r2SCAN+SOC gives hole carriers in monoclinic ordered CuInTe$_{0.5}$S$_{1.5}$ (C2, monoclinic) (remark: The undoped crystal's own electrons and holes change the coefficient by 10 μV/K or more up to 10¹⁹ per cm³ at 600 K and up to 10²⁰ at 900 K, and the second set's often at heavier doping and lower temperature too. Those values, of which some even have their sign reversed, hang on the gap, and on giving electrons and holes the same relaxation time. r2SCAN usually makes a gap too narrow. HSE06 gives these bands a gap of 1.01 eV) a maximum S²σ/τ at 300 K for abs(S) ≥ 100 μV/K of 16 ×10¹⁰ W/(m K² s).
HSE06 gives orthorhombic ZnCa$_2$O$_3$ (Immm, orthorhombic) a high-frequency relative permittivity of 3.74, a refractive index of 1.93, a birefringence of 0.033, a R (below E$_g$) of 0.101 and an electronic polarisability of 8.45 Å³ per formula unit.
r2SCAN gives B2 YRh (Pm-3m) a T$_c$ using a Morel–Anderson pseudopotential μ* of 0.10 of 0.00 K and a T$_c$ using a Morel–Anderson pseudopotential μ* of 0.16 of 0.00 K.
r2SCAN predicts that double perovskite Ba$_2$NaIO$_6$ (at 300 kelvin) has an upper cut-off frequency enclosing 50% of the integrated spectral thermal conductivity κ(ω) for 100 nm grains of 72 cm-1 and an upper cut-off frequency enclosing 90% of the integrated spectral thermal conductivity κ(ω) for 100 nm grains of 255 cm-1.
r2SCAN+rVV10 predicts that KAlTe2 (I4/mcm) (at 300 K) has a median mean free path Λ of thermal energy carriers of 14 nm, a median phonon group velocity (heat-carrying modes) of 1.7 km/s and a κ-weighted median phonon relaxation time of 8.7 ps.
r2SCAN gives orthorhombic AlNa$_3$P$_2$ (Ibam, orthorhombic) a temperature derivative of the valence band maximum energy at 300 K without thermal expansion of 0.33 meV/K, a zero-point shift ΔE$_{VBM}$ without lattice expansion of 104 meV and a valence band edge shift at 300 K (fixed lattice) of 170 meV.
r2SCAN+rVV10 predicts that rhombohedral TiSb$_3$S$_8$ (R$\bar{3}$m, rhombohedral) (remark: without LO-TO splitting) has a maximum zone-center phonon frequency (no LO-TO splitting) of 340 cm-1.
r2SCAN+rVV10 gives orthorhombic In$_3$AsSe$_3$ (Pmn2$_1$, orthorhombic) a heat of formation of -0.57 eV atom⁻¹.
r2SCAN gives orthorhombic CeSr$_2$O$_4$ (Pbam, orthorhombic) an energy above the convex hull of 0.0 meV/atom, a crystal binding energy relative to isolated atoms of 6.04 eV atom⁻¹ and a mass density of 5.51 g/cc.
r2SCAN+rVV10 predicts that AgCuIn₂Te₄ (I4̄2m, #121) has a first-neighbor distance r(Cu–Te) of 2.56 Å, a first-neighbor distance r(Ag–Te) of 2.76 Å and a first-neighbor distance r(In–Te) of 2.82 Å.
r2SCAN+SOC gives hexagonal Mg$_3$Yb$_4$H$_{14}$ (P$\bar{6}$2m, hexagonal) (remark: The undoped crystal's own electrons and holes change the coefficient by 10 μV/K or more up to 10¹⁹ per cm³ at 300 K, up to 10²¹ at 600 K and up to 10²¹ at 900 K, and the second set's often at heavier doping and lower temperature too. Those values, of which some even have their sign reversed, hang on the gap, and on giving electrons and holes the same relaxation time. r2SCAN usually makes a gap too narrow. HSE06 gives these bands a gap of 1.83 eV; The holes are so heavy that they may hop rather than move in bands, which the calculation assumes) a thermopower S (undoped, a direction, 300 K) of -660 μV K⁻¹, a thermopower S (undoped, a direction, 600 K) of -349 μV K⁻¹, a thermopower S (undoped, a direction, 900 K) of -253 μV K⁻¹, a c-axis Seebeck coefficient α$_c$ (undoped, T = 300 K) of -668 μV K⁻¹, a c-axis Seebeck coefficient α$_c$ (undoped, T = 600 K) of -324 μV K⁻¹ and a c-axis Seebeck coefficient α$_c$ (undoped, T = 900 K) of -218 μV K⁻¹.
HSE06+SOC predicts that electrons in CaGa2 (P63/mmc) has a thermopower S with 1e+18 carriers/cm³ at 900 K of -30 μV K⁻¹, a thermopower S with 1e+19 carriers/cm³ at 900 K of -30 μV K⁻¹, a thermopower S with 1e+20 carriers/cm³ at 900 K of -34 μV K⁻¹ and a thermopower S with 1e+21 carriers/cm³ at 900 K of -51 μV K⁻¹.